r2SCAN+rVV10 gives MeSH adsorbed on bare cubic TaN(100), distorted (coverage 0.65 × 10¹⁴ cm⁻², molecular state) (remark: the thin slab distorts; the surface is metastable, as it has a lower form) a d_min(S_ads-Ta_surf) of 2.62 Å, a largest change in S-H bond length on adsorption of 0.014 Å, a largest change in C-H bond length on adsorption of 0.003 Å and a largest change in S-C bond length on adsorption of 0.002 Å.